First-principles data

compound & symmetry & method & computed VBM–CBM gap [eV] \\
\hline
Ce(CO3)(OH)2 & P21 & r2SCAN+rVV10 & 1.3 \\
InCd$_{8}$Ag$_{15}$Si$_{8}$Se$_{24}$S$_{8}$ & #1 & HSEsol & 1.2 \\
AlLiC & #166 & r2SCAN+rVV10 & 1.3 \\
Ni$_{2}$Mg$_{3}$CaH$_{8}$ & #2 & HSE06 & 2.1 \\